First-principles data

1. AuK3RbICl2 [Pm]: DFT (r2SCAN) ε(0) 6